Task: estimate the rev-vdW-DF2 result for the reaction CH3NH* → CH3N* + H* on Si-terminated C49-TiSi2(021) (axes a < c < b).
Answer: length of the breaking N-H bond in the transition state 1.39 Å, magnitude of the TS imaginary frequency with the slab atoms held fixed 1232 cm^-1, net charge on the adsorbate at the saddle point (Bader partitioning) -1.13 e and ΔE_ZPE‡ for the forward reaction -0.19 eV

Task: estimate the optB88-vdW//rev-vdW-DF2 result for cyclo[C(CH2CH3)CH2CH2CH2CH]* + * → cyclo[C(CH2CH3)CH2CH2CHCH]* + H* over Ir(211) (remark: the same calculation in rev-vdW-DF2 missed its lab check).
Answer: activation energy from the adsorbed reactant 0.33 eV and Ea,app (from the gas-phase reactant) -1.98 eV

Task: estimate the r²SCAN+rVV10 result for single Pd adatom on freestanding single-layer h-BN with an B-centred tetravacancy (central B and its three neighbours removed) (in its adsorbed configuration) (remark: this method missed its lab check).
Answer: magnitude of z relative to the sheet midplane 0.01 Å

Q: What does hybrid DFT (HSE06) give for ZrO2 in the monoclinic P21/c phase, Ga substituting on 3.12% of cation sites and F on 1.56% of anion sites (σ = 0, single SQS configuration, Zr31GaO63F) (remark: not checked against measurements)?
A: The smallest of the three pseudocubic lattice parameters is 5.148 Å, the intermediate pseudocubic lattice constant is 5.183 Å and the longest pseudocubic lattice parameter is 5.332 Å.

Task: estimate the PBEsol + Landauer transport result for the asymmetric 35.4° grain boundary (1 -4 1)/(-11 -4 5) (Σ27) in fcc Ag (remark: the same calculation in r2SCAN missed its lab check).
Answer: specific resistance (resistance × area) 0.176 fΩ m², mean probability of electron backscattering at the interface 13.3 % and area-normalized Landauer conductance 0.7557 ×10¹⁵ S/m²

Q: What does DD-r²SCAN give for substitutional sulfur on the oxygen site in monoclinic ZrO2 (P2_1/c, no. 14) (O site in a shell of 3 Zr, mean radius 2.09 Å, charge states +1 and 0 with net moments of 1 μB and 0 μB respectively) (remark: it has rearranged away from the named sites; one charge is never the lowest (negative U); from an extrapolated curve; such barriers missed their lab check, and real ones can be far lower)?
A: The classical barrier for electron capture at charge state +1 (configuration-coordinate diagram) is 1.06 eV.

Q: What does r²SCAN+rVV10 give for HfO2:Ca (3.12 cat%) in the monoclinic P21/c phase with compensating V_O on 1.56% of sites (εxx = εyy = +1% referred to the polar phase's (111) plane, this phase's own lowest-energy orientation, one SQS realization, Hf31CaO63)?
A: The V/N_cation is 32.90 Å^3 and the mean biaxial stress (tension positive) is -5.6 GPa.

Q: What does DFT (r2SCAN) give for an O atom (bonded to 2 Ga and 1 Zn; 3.41 Å from the defect) at an O vacancy holding one H (charge -1; as H on metal; the missing O was bonded to 1 In, 1 Ga and 1 Zn; nearest metals Ga at 2.1 Å, Zn at 2.3 Å, Zn at 3.1 Å, In at 3.4 Å and Zn at 3.5 Å) in amorphous 1:3:6 indium-gallium-zinc oxide (remark: such values missed their lab check; a learned potential made the glass; it may ionize in a larger cell; metals trap two of the electrons, and in HSE06 such forms are almost never as stable as charge +1)?
A: The NQCC C_Q for ¹⁷O is 5.04 MHz and the asymmetry parameter η of the electric field gradient tensor is 0.54.